{"compound": "2-atom Mn cluster on the Pt(111) surface", "system": "lowest-energy geometry found, no chemical reaction with the support", "method": "DFT (PBEsol)", "remark": "the same calculation in r2SCAN+rVV10 missed its lab check", "E_b/n relative to isolated adatoms (positive = attractive) [eV]": -0.05, "dissociation energy for loss of one atom as an isolated adatom [eV]": -0.09, "energy released per atom on forming the adsorbed cluster from free gas-phase atoms (positive if exothermic) [eV]": 4.32}
{"compound": "the reaction cyclo[CH2CH2CH2CH2CH2]* → cyclo[CH2CH2CH2CH2CH]* + H* on Al-terminated Ni2Al3(10-11)", "method": "harmonic transition-state theory on rev-vdW-DF2", "remark": "this method missed its lab check on barriers", "lg(k_fwd/s⁻¹) at 200 °C": 2.9, "lg(k_fwd/s⁻¹) at 300 °C": 4.4, "lg(k_fwd/s⁻¹) at 400 °C": 5.5, "log10 of the reverse rate constant in s⁻¹ at 300 °C, per site at unit coverages": 0.3, "log10 of the reaction probability per gas-surface collision at 300 °C": -7.6}
{"compound": "Si–O bond-breaking reaction between H2O and the organosilicate low-k model compound Si(CH3)(OH)2-OH in the aqueous phase", "system": "3 additional explicit water molecules, pure water, associative mechanism", "method": "r²SCAN-D4/SMD//B3LYP-D4", "remark": "this method missed its lab check", "free energy of activation ΔG_act (25 °C, max. rise from reactants or any prior minimum) [kJ mol⁻¹]": 102.0, "log10(k_Eyring/s⁻¹) per bond at 25 °C in pure water": -5.1}
{"compound": "SiH2I2 adsorbed on fluorinated bixbyite In2O3(111) with 3.4 bridging F per nm²", "system": "coverage 0.56 per nm², reacted: split into SiH2I (on O) and I (on In), 1 I-Si bond opened", "method": "r²SCAN+rVV10", "remark": "not checked against measurements; other products may be lower", "reactive chemisorption energy, gas-phase reference (negative = exothermic) [eV]": -2.57}